| Crystal | System | Functional | Remark | Transition level above valence band of monoclinic ZrO2 (-1/-2) [eV] |
|---|---|---|---|---|
| near-interface O interstitial in the m-ZrO2(001)/a-SiO2 stack | d = 4.1 Å from interface 1 into a-SiO2, bonding: 2 Si (q = 0), 2 Si (q = -2) | r²SCAN | one site in one model; a metastable level in HSE06; includes a wider rearrangement of the stack; the defect moves or rebonds away from this site; not converged with the cell's size; its depth differs with its charge; the same calculation in HSE06 missed its lab check | 1.24 |